DFT results

SnCrRbSe$_{4}$ (space group #6), neutral V$_{\mathrm{Se}}$ defect (site 3 of 4), 28 atoms/cell by DFT (r2SCAN) → total spin moment m$_{s}$ of the cell 12 Bohr magnetons, largest on-site spin moment 3.126 Bohr magnetons
Ti5NbC3N3 (space group P3m1), P substituting for N (site 3 of 3), 1 in 12 by DFT (r2SCAN) → lattice parameter along the a axis 3.067 Å, lattice parameter c 15.09 Å, average distance from the dopant site to its 6 nearest neighbors 2.312 Å, change in cell volume per atom 2.367 %
NbRh (space group Pmma), Pt substituting for Rh (site 2 of 2), 1 in 12 by BEEF-vdW (remark: doubtful: it includes the strain energy of another functional's geometry) → substitution energy E$_{sub}$ -0.5 eV
D022 VPd3 (space group I4/mmm), Li substituting for Pd (site 2 of 2), 1 in 24 by hybrid DFT (HSE06) → DOS within ~0.4 eV of E$_{F}$ 0.389 states/eV per atom, electron spin polarization in an energy window around E$_{F}$ 1.68 %, largest on-site spin moment 2.227 Bohr magnetons